Calculated properties

Task: estimate the PET-MAD-S 1.6 (machine-learned potential) result for AuCu3-type Bi$_3$La.
Answer: cell volume per atom 31.0 Å³ per atom

Task: estimate the PBEsol result for the (100) surface of PtF4 in Fdd2 (13.9 Å film).
Answer: average nearest-neighbor distance ⟨d$_{NN}$⟩ 1.904 Å, film thickness t from the outermost nuclear positions 14.67 Å and min. internuclear distance 1.855 Å